When chalcopyrite zinc tin antimonide is calculated with r2SCAN, the calculated E_g is 0.18 eV. When ZnSnSb2 (I-42d) is measured, the band gap is 0.4 eV (chalcopyrite, 298 K).